PBE+D4 gives orthorhombic InGaAl3P5 (No. 44) (under biaxial strain of +2.4% in the (010) plane) a mean electron mass of 0.37 m_e.

PBEsol gives cubic RbGaO2 (No. 227) ((001) plane strained biaxially by +2%, remaining dimensions unchanged) a mean electron mass of 0.30 m_e.

r2SCAN predicts that orthorhombic BaSrHf2O6 (No. 25) has a mean electron mass of 0.49 m_e.

PBEsol gives rhombohedral InAlO3 (No. 167) a mean electron mass of 0.28 m_e.

PBE gives rhombohedral AgNO3 (silver nitrate) (No. 160) a mean electron mass of 0.95 m_e.

PBE gives monoclinic Zn4S3O (No. 8) (under biaxial strain of +2.4% in the (010) plane) a mean electron mass of 0.16 m_e.

PBE gives Ga5AlN6 (Cm) (+1.5% biaxial strain in the (001) plane) a mean electron mass of 0.17 m_e.

PBE+D3(BJ) gives rhombohedral LiAgF2 (No. 166) a mean electron mass of 1.06 m_e.

PBE+U predicts that orthorhombic Ba3Ti2SnO9 (No. 65) (+1.12% shear deformation between [010] and [100]) (remark: doubtful) has a mean electron mass of 1.46 m_e.

PBEsol predicts that monoclinic AgAsO2 (No. 12) has a mean electron mass of 0.59 m_e.

LDA predicts that rhombohedral Ag2TaNbO6 (No. 148) has a mean electron mass of 0.44 m_e.

rVV10 predicts that trigonal SnZrS4 (No. 156) has a mean electron mass of 0.61 m_e.